{"compound": "bare (111) surface of cubic bixbyite In2O3", "system": "surface In atom (bonded to 5 O, and to S of the adsorbate; 0.8 Å below the adsorbate-free surface's top heavy atom; one of 2 alike) beside reacted H2S (split into SH (on In) and H (on O)), adsorbate coverage of 0.56 per nm²", "method": "r2SCAN+rVV10", "remark": "other products may be lower", "smallest bonded In–O distance [Å]": 2.13, "longest In–O bond length [Å]": 2.32, "In(surface)-S(adsorbate) bond distance [Å]": 2.68}